DFT-r2SCAN gives tetragonal Pt2Ta5W (P-4m2, #115) a mass per unit volume of 18.04 g/cm^3, an average nearest-neighbor distance of 2.634 Å, a length of lattice vector a of 5.144 Å, a length of lattice vector c of 5.143 Å, an average distance from W to its 14 nearest neighbors of 2.988 Å and an average distance from Ta to its 14 nearest neighbors of 2.990 Å. DFT-HSE06 predicts that monoclinic Mg5O6Sr (C2/m, #12) has a mass per unit volume of 3.955 g/cm^3, an average nearest-neighbor distance of 2.065 Å, a length of lattice vector a of 5.396 Å, a b of 9.384 Å, a length of lattice vector c of 5.365 Å and an angle between the a and c axes of the conventional cell of 109.4 °. DFT-PBEsol predicts that monoclinic Cd3Pb4S2Se4Te (Cm, #8) has a mass per unit volume of 7.539 g/cm^3, an average nearest-neighbor distance of 2.783 Å, a length of lattice vector a of 13.17 Å, a b of 5.924 Å, a length of lattice vector c of 9.600 Å and an angle between the a and c axes of the conventional cell of 100.2 °. DFT-r2SCAN predicts that K4Li3AgTi2S8 (P1) has a mass per unit volume of 2.404 g/cm^3, an average nearest-neighbor distance of 2.493 Å, a length of lattice vector a of 7.246 Å, a b of 8.117 Å, a length of lattice vector c of 8.278 Å and an average distance from Ag to its 3 nearest neighbors of 2.541 Å. DFT-r2SCAN gives orthorhombic Al3Co3CuTa2 (Amm2, #38) a mass per unit volume of 9.405 g/cm^3, an average nearest-neighbor distance of 2.478 Å, a length of lattice vector a of 2.867 Å, a b of 12.03 Å, a length of lattice vector c of 6.997 Å and an average distance from Cu to its 13 nearest neighbors of 2.685 Å. r²SCAN+rVV10 predicts that hexagonal B5GaN6 (P-62m, #189) has a mass per unit volume of 3.022 g/cm^3, an average nearest-neighbor distance of 1.487 Å, a length of lattice vector a of 4.537 Å, a length of lattice vector c of 6.406 Å, an average distance from B to its 3 nearest neighbors of 1.469 Å and an average distance from Ga to its 3 nearest neighbors of 1.759 Å. DFT-HSE06 predicts that trigonal AgCoCs2I6 (P-3m1, #164) has a mass per unit volume of 4.683 g/cm^3, an average nearest-neighbor distance of 2.954 Å, a length of lattice vector a of 8.145 Å, a length of lattice vector c of 7.369 Å and a ⟨d_NN⟩ for I of 2.646 Å. DFT-PBEsol gives KLi2LaI6 (R3) a mass per unit volume of 4.256 g/cm^3, an average nearest-neighbor distance of 3.025 Å, a length of lattice vector a of 7.836 Å, a length of lattice vector c of 20.98 Å and an average distance from Li to its 6 nearest neighbors of 2.999 Å. DFT-HSE06 predicts that tetragonal CsMg4P4Rb3 (I4mm, #107) has a mass per unit volume of 3.069 g/cm^3, an average nearest-neighbor distance of 2.927 Å, a length of lattice vector a of 6.356 Å, a length of lattice vector c of 16.35 Å, an average distance from Cs to its 18 nearest neighbors of 3.956 Å and an average distance from Rb to its 18 nearest neighbors of 3.925 Å. DFT-r2SCAN gives tetragonal Ag4Ge3Si5Zr4 (I-42m, #121) a mass per unit volume of 6.879 g/cm^3, an average nearest-neighbor distance of 2.708 Å, a length of lattice vector a of 5.403 Å, a length of lattice vector c of 19.10 Å, an average distance from Ge to its 8 nearest neighbors of 2.794 Å and an average distance from Si to its 8 nearest neighbors of 2.748 Å. DFT-PBEsol gives monoclinic Al6AsP5 (Cm, #8) a mass per unit volume of 2.599 g/cm^3, an average nearest-neighbor distance of 2.374 Å, a length of lattice vector a of 6.742 Å, a b of 11.68 Å, a length of lattice vector c of 6.742 Å and an angle between the a and c axes of the conventional cell of 109.5 °. DFT-HSE06 gives orthorhombic Ca2MgTe3 (Immm, #71) a mass per unit volume of 4.439 g/cm^3, an average nearest-neighbor distance of 3.061 Å, a length of lattice vector a of 4.391 Å, a b of 6.287 Å, a length of lattice vector c of 13.21 Å and an average distance from Te to its 6 nearest neighbors of 3.122 Å. DFT-PBEsol predicts that orthorhombic Ba2La6S5Te3 (Imm2, #44) has a mass per unit volume of 5.862 g/cm^3, an average nearest-neighbor distance of 2.990 Å, a length of lattice vector a of 8.691 Å, a b of 12.28 Å, a length of lattice vector c of 8.763 Å and an average distance from Te to its 6 nearest neighbors of 3.129 Å. DFT-PBEsol gives monoclinic Co3Mo2Pt4 (C2/m, #12) a mass per unit volume of 15.76 g/cm^3, an average nearest-neighbor distance of 2.565 Å, a length of lattice vector a of 8.583 Å, a b of 3.765 Å, a length of lattice vector c of 7.958 Å and an angle between the a and c axes of the conventional cell of 109.6 °. DFT-HSE06 gives triclinic Al4Ca3O10Sr (P1, #1) a mass per unit volume of 3.776 g/cm^3, an average nearest-neighbor distance of 1.932 Å, a length of lattice vector a of 5.272 Å, a b of 5.436 Å, a length of lattice vector c of 8.196 Å and an average distance from Ca to its 7 nearest neighbors of 2.433 Å. HSE06+D3 predicts that trigonal Al4Ga4S4Se3Te (P3m1, #156) has a mass per unit volume of 3.731 g/cm^3, an average nearest-neighbor distance of 2.400 Å, a length of lattice vector a of 7.415 Å, a length of lattice vector c of 8.221 Å, an average distance from Te to its 3 nearest neighbors of 2.601 Å and an average distance from Se to its 3 nearest neighbors of 2.439 Å. DFT-r2SCAN gives monoclinic CoGe4Nb4Pt3 (Pm, #6) a mass per unit volume of 11.68 g/cm^3, an average nearest-neighbor distance of 2.504 Å, a length of lattice vector a of 6.484 Å, a b of 3.849 Å, a length of lattice vector c of 7.443 Å and an angle between the a and c axes of the conventional cell of 90.37 °. DFT-r2SCAN gives HfTi3Ir2Al16 (I4mm) a mass per unit volume of 5.310 g/cm^3, an average nearest-neighbor distance of 2.658 Å, a length of lattice vector a of 5.796 Å, a length of lattice vector c of 21.19 Å, an average distance from Hf to its 12 nearest neighbors of 2.875 Å and an average distance from Ti to its 12 nearest neighbors of 2.846 Å. DFT-r2SCAN gives orthorhombic Co6HfSi6Ti2 (Fmmm, #69) a mass per unit volume of 6.920 g/cm^3, an average nearest-neighbor distance of 2.324 Å, a length of lattice vector a of 5.166 Å, a b of 9.552 Å, a length of lattice vector c of 15.49 Å and an average distance from Ti to its 16 nearest neighbors of 2.913 Å. DFT-PBEsol predicts that rhombohedral Co8SnTa3 (R3m, #160) has a mass per unit volume of 12.70 g/cm^3, an average nearest-neighbor distance of 2.469 Å, a length of lattice vector a of 4.712 Å, a length of lattice vector c of 23.11 Å and an average distance from Co to its 6 nearest neighbors of 2.357 Å. DFT-PBEsol gives Mn2Co2Ni2Au2N (Fmmm) a mass per unit volume of 11.93 g/cm^3, an average nearest-neighbor distance of 2.075 Å, a length of lattice vector a of 7.389 Å, a b of 7.439 Å, a length of lattice vector c of 7.626 Å and a ⟨d_NN⟩ for Ni of 1.958 Å. DFT-r2SCAN predicts that InAlBSb3 (Cm) has a mass per unit volume of 5.285 g/cm^3, an average nearest-neighbor distance of 2.473 Å, a length of lattice vector a of 7.298 Å, a b of 12.70 Å, a length of lattice vector c of 7.408 Å and an angle between the a and c axes of the conventional cell of 108.6 °. DFT-r2SCAN gives monoclinic Ag2AuCu3Zn8 (Pm, #6) a mass per unit volume of 8.934 g/cm^3, an average nearest-neighbor distance of 2.485 Å, a length of lattice vector a of 7.121 Å, a b of 4.242 Å, a length of lattice vector c of 7.367 Å and an angle between the a and c axes of the conventional cell of 109.8 °. DFT-PBEsol gives monoclinic MnSiSn5V2 (C2, #5) a mass per unit volume of 7.954 g/cm^3, an average nearest-neighbor distance of 2.691 Å, a length of lattice vector a of 5.148 Å, a b of 8.872 Å, a length of lattice vector c of 7.117 Å and an angle between the a and c axes of the conventional cell of 90.55 °. DFT-r2SCAN gives monoclinic Au4Cu2Li3 (C2/m, #12) a mass per unit volume of 11.72 g/cm^3, an average nearest-neighbor distance of 2.625 Å, a length of lattice vector a of 11.70 Å, a b of 3.963 Å, a length of lattice vector c of 6.030 Å and an angle between the a and c axes of the conventional cell of 108.5 °. DFT-PBEsol predicts that cubic Co8Li3Si4Ti (Pm-3m, #221) has a mass per unit volume of 6.625 g/cm^3, an average nearest-neighbor distance of 2.357 Å, a length of lattice vector a of 5.469 Å, an average distance from Ti to its 8 nearest neighbors of 2.390 Å and an average distance from Li to its 8 nearest neighbors of 2.361 Å. DFT-r2SCAN predicts that triclinic Co5Fe4HfZr2 (P1, #1) has a mass per unit volume of 8.877 g/cm^3, an average nearest-neighbor distance of 2.486 Å, a length of lattice vector a of 4.849 Å, a b of 4.904 Å, a length of lattice vector c of 8.389 Å and an average distance from Co to its 6 nearest neighbors of 2.437 Å. DFT-r2SCAN gives monoclinic Rb2Se4SrZn2 (C2/m, #12) a mass per unit volume of 4.370 g/cm^3, an average nearest-neighbor distance of 2.744 Å, a length of lattice vector a of 16.35 Å, a b of 4.235 Å, a length of lattice vector c of 8.281 Å and an angle between the a and c axes of the conventional cell of 110.8 °. DFT-r2SCAN gives tetragonal AlBa2OSr (P4/mmm, #123) a mass per unit volume of 4.332 g/cm^3, an average nearest-neighbor distance of 2.874 Å, a length of lattice vector c of 5.088 Å and an average distance from Sr to its 2 nearest neighbors of 2.544 Å. DFT-r2SCAN gives monoclinic In4Ni3PdSr4 (Pm, #6) a mass per unit volume of 6.378 g/cm^3, an average nearest-neighbor distance of 2.863 Å, a length of lattice vector a of 7.529 Å, a b of 4.511 Å, a length of lattice vector c of 8.374 Å and an angle between the a and c axes of the conventional cell of 90.40 °. DFT-HSE06 gives monoclinic Mg4O16TeW3 (C2, #5) a mass per unit volume of 6.523 g/cm^3, an average nearest-neighbor distance of 1.881 Å, a length of lattice vector a of 9.378 Å, a b of 11.33 Å, a length of lattice vector c of 6.741 Å and an angle between the a and c axes of the conventional cell of 132.8 °. DFT-HSE06 gives monoclinic Hg2S2SeTeZn2 (Cm, #8) a mass per unit volume of 6.463 g/cm^3, an average nearest-neighbor distance of 2.496 Å, a length of lattice vector a of 15.31 Å, a b of 4.157 Å, a length of lattice vector c of 7.276 Å and an angle between the a and c axes of the conventional cell of 117.0 °.